At the PBEsol ΔSCF on r2SCAN geometries level, the Rh_i defect in β-silicon nitride (charge -3, atom: Rh with 4 Si at 2.32 to 2.46 Å and 7 N at 2.60 to 2.94 Å, part of the defect) (remark: such values missed their lab check, which had only other elements; metastable, as the same atoms form a lower defect) shows a Rh 3d BE shift referenced to the Rh_i defect with charge -1 of 0.38 eV.